Calculated properties

With r2SCAN-L, we obtain for Ba₂MgC₆O₆N₆ in R3̄ (element: C) a change of ¹³C's mean shielding with volume of -0.23 ppm per % and a largest span of ¹³C's shielding of 116 ppm.